{"compound": "bixbyite In2O3", "space_group": "Ia-3", "system": "Zn_In-Ga_In associate, charge 0, spin 1/2, on the In site with 6 O at a mean 2.18 Å and the In site with 6 O at a mean 2.19 Å, about C1 symmetry, nucleus: In with 6 O at 2.13 to 2.21 Å, 2.21 Å from the atom with the most spin", "method": "r2SCAN on HSE06 geometries", "remark": "a lower, rearranged state exists", "indium-115 quadrupole coupling constant eQV_zz/h [MHz]": -128, "spin density integrated over the atom's Voronoi cell [electrons]": -0.008}